Calculated properties

With r2SCAN+rVV10, we obtain for a gain peak (mostly the antisymmetric C-H stretch of CH3 bonded to Si) in the infrared difference spectrum (after less before, reacting groups only, field normal to the surface, 20 cm-1 line width) of the step O-H* + O-SiMe2(NMe2)* → (O)2SiMe2* + HNMe2 (earlier: SiMe2(NMe2)2 binds at O-H and loses NMe2 as HNMe2) on amorphous InGaZnO<sub>4</sub> with 6.9 OH/nm² (A<sub>cell</sub> = 1.2 nm²) (remark: not checked against measurements; one small patch, and a learned potential made the glass; the product may have lower forms) a gain in integrated IR intensity per cell, taken as that of one line of matching height of 3.9 km/mol.
Calculations on the band of the O-H stretch of OH bonded to Si (one mode per cell) at the reacting site before the step (O)2Hf(NEtMe)2* + H2O → (O)2Hf(NEtMe)(OH)* + HNEtMe (earlier: Hf(NEtMe)4 binds at O-H and loses NEtMe as HNEtMe, then the grafted group loses NEtMe as HNEtMe to another O-H) on amorphous SiO<sub>2</sub> with 4.1 OH/nm² (A<sub>cell</sub> = 1.5 nm²) with DFT (PBEsol) (remark: not checked against measurements; one small patch, and a learned potential made the glass; rough, from few k-points) yield an IR intensity per cell summed over both in-plane directions of 36 km/mol.
With RPBE//r2SCAN+rVV10, we obtain for the reaction NH3(g) → N(surface) + 3/2 H2(g) on initially bare Ru(10-10), after adsorbing 17.4 N per nm² (0.92 nm² cell) (remark: r2SCAN+rVV10 missed its lab check; a rebuilt layer, which a real surface needn't reach; r2SCAN+rVV10's magnetism here may be an artefact) a mean reaction energy between zero coverage and this coverage of 1.10 eV.
With DFT (r2SCAN), we obtain for a vacancy of Si next to interstitial O in 4H-SiC [P63mc] (on the hexagonal site of Si, net spin 1 μB at charge +1 and 0 μB at charge 0) (remark: the same atoms are lower as another defect; the spin is unsure; may be a broken-symmetry spin state) a generalised configuration coordinate offset ΔQ between the +1 and 0 charge states of 2.44 amu^½ Å and a largest atom displacement on changing charge state, +1/0 of 0.39 Å.
Calculations on the Nb<sub>Zr</sub>–V<sub>O</sub> center in monoclinic zirconium(IV) oxide [P2<sub>1</sub>/c] (charge -2, spin 1/2, on the O site with 4 Zr at a mean 2.21 Å, about C1 symmetry, nucleus: Nb with 6 O at 2.07 to 2.36 Å, part of the defect and with the most spin) with PBEsol on HSE06 geometries yield a spin density integrated over the atom's Voronoi cell of 0.629 electrons.
With HSE06 on r2SCAN geometries, we obtain for an O atom (bonded to 1 In and 2 Ga; to 1 In and 3 Ga without the defect; 3.16 Å from the defect) at an O vacancy holding two H (charge +2; as one H on metal and a hydroxyl; the missing O was bonded to 2 Ga; nearest metals Ga at 1.8 Å, Ga at 2.0 Å, Ga at 2.7 Å, In at 3.3 Å and In at 3.5 Å) in amorphous InGaO_x (In/Ga = 1/2) (remark: such values missed their lab check; a learned potential made the glass) a ¹⁷O quadrupole coupling C_Q (eQV_zz/h) of 3.76 MHz.
With hybrid DFT (HSE06), we obtain for the point defect Si<sub>Y</sub> in cubic yttrium sesquioxide (6-coordinate Y site, mean Y–O bond length 2.28 Å, spin-only moments 0 μB (charge +1) and 1 μB (charge 0)) (remark: one charge is never the lowest (negative U); the carrier changes its orbital on the way; such barriers missed their lab check, and real ones can be far lower) a Marcus electron-capture barrier, q = +1 of 0.03 eV.
With PBEsol ΔSCF on r2SCAN+rVV10 geometries, we obtain for a surface N atom (bonded to H and 2 Si; donating an H bond to N; level with the adsorbate-free surface's top heavy atom) beside reacted aniline (split into C6H6N (on Si) and H (on N)) on clean β-Si<sub>3</sub>N<sub>4</sub>(10-10) slab (adsorbate coverage of 0.76 per nm²) (remark: its lab check passed, but had no case like this; other products may be lower) a N 1s BE (vs. E<sub>vac</sub> of the adsorbate-free surface, one-point calibration to experiment) of 403.37 eV and a ΔBE(N 1s) vs. the substrate peak of -0.29 eV.
Calculations on diffusion of the pair of substitutional Al and a vacancy on Si sites along the (011) twin boundary in C54 TiSi2 (with a the shortest axis and c the longest) with DFT (PBEsol) (remark: not checked against measurements) yield a ΔE<sub>m</sub> ([100]) of 0.99 eV, a ΔE<sub>m</sub> ([01-1]) of 0.91 eV, a lowest-direction migration energy relative to bulk of 0.11 eV and a migration barrier in the easiest direction minus the bulk's, plus the segregation energy of -0.33 eV.
Calculations on an H atom (neighbours Zn at 1.61 Å (which has 3 O), Zn at 1.66 Å (3 O); nearest O at 2.54 and 2.55 Å) at an O vacancy holding one H (charge 0; as H on metal; the missing O was bonded to 2 In and 2 Zn; nearest metals Zn at 1.8 Å, Zn at 2.1 Å, In at 2.5 Å, In at 2.8 Å and In at 3.1 Å) in amorphous InZnO_x (In/Zn = 2/1) with LAK on r2SCAN geometries (remark: not checked against measurements; a learned potential made the glass; it may ionize in a larger cell; this form is never the stable one in HSE06) yield a one-third of the trace of the ¹H hyperfine tensor of 36.2 MHz, a ¹H hyperfine coupling tensor principal component (smallest in magnitude) of 34.0 MHz, a principal value of A(¹H) with the second-largest magnitude of 34.3 MHz and a principal value of A(¹H) with the largest magnitude of 40.2 MHz.
Calculations on O vacancy with added N near the amorphous HfO<sub>2</sub>/amorphous In<sub>2</sub>O<sub>3</sub> interface (within non-crystalline In<sub>2</sub>O<sub>3</sub>, 6.5 Å from interface no. 1) with HISS (remark: one site in one model; shallow levels aren't counted; the defect moves or rebonds away from this site; includes a wider rearrangement of the stack; a more oxidized form may be more stable; its depth differs with its charge) yield a charge state stable throughout the band gap of amorphous In<sub>2</sub>O<sub>3</sub> of 5 e.
Calculations on the Se<sub>Si</sub>–H<sub>i</sub> center in elemental silicon-I (lowest formation energy configuration for each q) with DFT (r2SCAN) yield a donor level (+/0) above E<sub>v</sub> of 0.77 eV, a pressure derivative of the (+1/0) level position above the valence-band maximum of -7 meV/GPa and a d(E<sub>C</sub> − E<sub>T</sub>)/dp, +1/0 level of -11 meV/GPa.
Calculations on Cr migration by the interstitial mechanism in WC [P-6m2] with RPBE on r2SCAN geometries (remark: not checked against measurements) yield a migration barrier within the (001) plane of 2.65 eV, an upper limit on the migration energy for diffusion in all three dimensions of 3.53 eV and a dissolution energy of Cr at the rate-limiting saddle point (reference: bulk chromium) of 10.18 eV.
Calculations on gaseous Cr(C12H20N)2 (C12H20N has SMILES CC(C)(C)c1ccc(C(C)(C)C)[n-]1) (from the crystal with space group P-421c, Z = 4 per primitive cell) with r2SCAN on an unrelaxed geometry taken from a crystal yield a relative energy of S = 2, referenced to S = 1 of 112 kJ/mol and a relative energy of S = 0, referenced to S = 1 of 143 kJ/mol.
With ωB97M-V/C-PCM//B3LYP-D4, we obtain for the aqueous cleavage of the Hf-O bond of Hf(OH)3-OZr(OH)3 (a cluster model of doped or mixed HfO2) by H3PO4 (3 further explicit waters, etchant at 1 mol/L, a path on which the metal first binds the new group) (remark: this method missed its lab check; includes the metal's uptake of water; the metal may hold too few waters; forms with a further bridge, which can be much lower, were left out) a G<sub>rel</sub> of the reactant complex (RC) at 25 °C, with the infinitely separated reactants set to zero of -117.1 kJ/mol, a Gibbs free energy of the first transition state (Hf-O bond formation) relative to the separated reactants at 25 °C of -120.7 kJ/mol, a relative free energy ΔG of IM1 at 25 °C (bond still intact, new ligand other than water at the metal centre, separated reactants taken as zero) of -184.6 kJ/mol, a Gibbs free energy change at 25 °C from the separated reactants to the second intermediate, with the bond intact and a new non-water ligand on the metal center of -123.2 kJ/mol, a Gibbs energy ΔG of the Hf–O bond-breaking transition state TS3 at 25 °C referenced to infinitely separated reactants of -115.2 kJ/mol and a relative free energy of the product complex (PC) at 25 °C, with the sum of the isolated reactants set to zero of -162.4 kJ/mol.
With HSE06 (partly with r2SCAN force constants) + T-matrix, we obtain for the point defect Ca<sub>Sn</sub> in rutile tin(IV) oxide (defect charge of -2) (remark: not checked against measurements; the defect's scattering is probably a little low; a charged defect's resonance can depend on the cell's size) a lowest resonant phonon-scattering frequency, sharp or broad, from the scattering phase shifts of 6.5 THz.
With hybrid DFT (HSE06), we obtain for the Ta<sub>Hf</sub>–H<sub>i</sub> center in monoclinic hafnium(IV) oxide [P2<sub>1</sub>/c] (spin-polarized, total moment 0 μB at charge state +2 and 1 μB at charge state +1, not the lowest-energy structure but a metastable one at charge state +1) (remark: one charge is never the lowest (negative U); the pair isn't bound at some charges; from an extrapolated curve; such barriers missed their lab check, and real ones can be far lower) a classical e⁻ capture barrier (CCD curve crossing, q<sub>initial</sub> = +2) of 0.08 eV.
Calculations on a C atom (bonded to 3 H and C; C-C 1.51 Å) of intact adsorbed Hf(NEtMe)4 on 0.5 ML O(3-fold hollow)/Mo(110)-(2×1) (adsorbate coverage of 0.55 per nm²) with r2SCAN ΔSCF on r2SCAN+rVV10 geometries (remark: its lab check passed, but had no case like this; at best metastable, as a reacted form is lower) yield a C 1s core-level binding energy relative to E<sub>F</sub> (calibrated against one experimental peak) of 284.19 eV.
With PBEsol ΔSCF on r2SCAN+rVV10 geometries, we obtain for an F atom (bonded to Ta; F-Ta 1.84 Å) of intact adsorbed TaF5 on bare Pnma-NiSi(010) (shortest cell edge along b) (adsorbate coverage of 0.89 per nm²) (remark: not checked against measurements; the thin slab distorts; the surface is metastable, as it has a lower form; partly dissociated, with a bond stretched by over 18%; at best metastable, as a reacted form is lower) a ΔE<sub>B</sub>(F 1s) + Φ(adsorbate-free surface), relative to the average over 5 F bonded to Ta in gaseous TaF<sub>5</sub> of -2.68 eV.
With LAK on r2SCAN geometries, we obtain for a Zn atom (bonded to 5 O; 3.49 Å from the defect) at an O vacancy (charge 0; the missing O was bonded to 2 In and 2 Zn; nearest metals Zn at 1.5 Å, In at 1.9 Å, In at 2.0 Å, Zn at 2.9 Å and Zn at 3.5 Å) in amorphous In-Ga-Zn oxide (In:Ga:Zn = 5:1:3) (remark: such values missed their lab check; a learned potential made the glass; the structure isn't a minimum in HSE06) a C_Q(⁶⁷Zn) of 18.9 MHz.
With a mean-field microkinetic model on r2SCAN+rVV10//rev-vdW-DF2 (worse than guessing on published processes), we obtain for the Rh(CH<sub>2</sub>CHCH<sub>2</sub>)<sub>3</sub>/O<sub>2</sub> thermal ALD process for Rh on Rh(100) (doses: 10 Pa for 2 s then 100 Pa for 10 s, with 5 s purges) (remark: this model missed its lab check; the precursor already loosens a ligand as it lands; the model has no sink for the precursor's carbon, so any that stays limits growth; saturation is unsure, as dense layers rebuild the surface) a lowest deposition temperature within the ALD window, scanned from 50 to 400 °C of 50 °C.
With PBEsol ΔSCF on r2SCAN geometries, we obtain for the V<sub>O</sub>–V<sub>O</sub> center in HfSiO<sub>4</sub> (hafnium(IV) silicate) [I4<sub>1</sub>/amd] (charge +2, atom: Si with 2 O at 1.61 Å, 1.6 Å from the defect) (remark: such values missed their lab check; the frozen core may make Si's shifts 10 to 20% too large) a ΔE<sub>B</sub>(Si 2p) relative to the perfect crystal of 0.48 eV.
With r2SCAN+rVV10 with HSE06 band edges, we obtain for Ir on Cd's site in wurtzite CdS [P63mc] (in the growth that favours it most, with chemical potentials relative to the elements of 0 eV for Ir and -0.7 eV for Cd) (remark: not checked against measurements) a formation energy in the +2 charge state with the Fermi level at the valence band maximum of 1.25 eV, a formation energy in the +1 charge state with the Fermi level at the valence band maximum of 1.76 eV, a formation energy in the 0 charge state with the Fermi level at the valence band maximum of 2.83 eV, a formation energy in the -1 charge state with the Fermi level at the valence band maximum of 5.20 eV, a formation energy in the -2 charge state with the Fermi level at the valence band maximum of 8.20 eV and a defect formation energy at mid-gap of 2.83 eV.
With rev-vdW-DF2//r2SCAN+rVV10, we obtain for the reaction O-H* + Si2Cl6 → O-Si(SiCl3)Cl2* + HCl (first ligand exchange; SiCl3 = trichlorosilyl) on amorphous Al<sub>2</sub>O<sub>3</sub> with 7.2 OH/nm² (lateral cell area of 1.11 nm²) (remark: r2SCAN+rVV10 missed its lab check on barriers; a higher saddle may lie on the way; one patch of a glass that a learned potential made; other bonds change too) an activation barrier relative to the adsorbed state of 0.16 eV, a transition-state energy relative to the separated reactants of -0.93 eV, a reverse reaction barrier relative to the adsorbed product state of 0.56 eV and an overall barrier height, largest energy difference between any state and a later, higher one, counting desorption of 0.40 eV.